DFT results

Y₂CuO₄ (Cmce, #64), Lu incorporated on the Y sublattice (Lu_Y), 1 in every 8 substituted by r2SCAN → substitution energy 0.1 eV
Pd₂NiAu(112̄0) (R3̄m, #166), d_slab = 5.5 Å by r2SCAN → work function 4.8 eV
Mo₁₂PtAg₂Al (P2/m, #10), neutral antisite Mo on the Ag sublattice (Mo_Ag) (site 2 of 2), 32-atom host supercell by r²SCAN+rVV10 → density of states within about 0.4 eV of the Fermi level 0.739 states/eV per atom
MgHfAl₂ (P4/mmm, #123), neutral missing Al atom (v_Al), 32-atom host supercell, chemical potentials taken from the elemental phases by MACE-MPA-0 (machine-learned potential) → formation energy 1.8 eV